DFT-PBEsol run on NiCu3 (I4/mmm) finished: resistivity from phonons at 300 K (in the basal plane) = 2.467 μΩ cm, resistivity from phonons at 300 K (along c) = 2.020 μΩ cm, electron-phonon coupling constant λ = 0.081, electrons' mean free path at 300 K = 36.74 nm; vs measured: Cu0.75Ni0.25 (alloy, Fm-3m): resistivity 30.6 μΩ cm (polycrystal, 293 K, annealed, nominal composition)
DFT-PBEsol run on Pt3Y2Ca (P4/mmm), with the lattice vectors of CaSc2Pt3 finished: resistivity from phonons at 300 K (in the basal plane) = 6.837 μΩ cm, resistivity from phonons at 300 K (along c) = 6.819 μΩ cm, electron-phonon coupling constant λ = 0.234, electrons' mean free path at 300 K = 15.07 nm
DFT-r2SCAN run on TaHf3C2N2 (P4/mmm) finished: resistivity from phonons at 300 K (in the basal plane) = 27.13 μΩ cm, resistivity from phonons at 300 K (along c) = 28.41 μΩ cm, electron-phonon coupling constant λ = 0.950, electrons' mean free path at 300 K = 4.054 nm
DFT-r2SCAN run on PtNiY2C (P4/mmm) finished: resistivity from phonons at 300 K (in the basal plane) = 36.77 μΩ cm, resistivity from phonons at 300 K (along c) = 14.63 μΩ cm, electron-phonon coupling constant λ = 0.409, electrons' mean free path at 300 K = 6.802 nm
DFT-PBEsol run on Ti2Ag (I4/mmm) finished: resistivity from phonons at 300 K (in the basal plane) = 29.13 μΩ cm, resistivity from phonons at 300 K (along c) = 19.71 μΩ cm, electron-phonon coupling constant λ = 0.355, electrons' mean free path at 300 K = 6.239 nm
DFT-r2SCAN run on Zr2Si (P63/mmc) (remark: doubtful) finished: resistivity from phonons at 300 K (in the basal plane) = 75.75 μΩ cm, resistivity from phonons at 300 K (along c) = 21.14 μΩ cm, electron-phonon coupling constant λ = 0.163, electrons' mean free path at 300 K = 10.09 nm; vs measured: Zr2Si (tetragonal, I4/mcm): resistivity 49.4 μΩ cm
DFT-r2SCAN run on TiPtRu2 (P4/mmm), on the lattice of TiPtNi2 finished: resistivity from phonons at 300 K (in the basal plane) = 10.82 μΩ cm, resistivity from phonons at 300 K (along c) = 12.22 μΩ cm, electron-phonon coupling constant λ = 0.562, electrons' mean free path at 300 K = 6.097 nm
DFT-r2SCAN run on BaPd2Ge (R-3m) finished: resistivity from phonons at 300 K (in the basal plane) = 13.32 μΩ cm, resistivity from phonons at 300 K (along c) = 253.8 μΩ cm, electron-phonon coupling constant λ = 0.533, electrons' mean free path at 300 K = 6.115 nm